Calculated properties

orthorhombic Ti₄O₇Te (space group Pmm2) was studied in MACE-MPA-0 (machine-learned potential), where its average volume per atom equals 14.1 Å³/atom.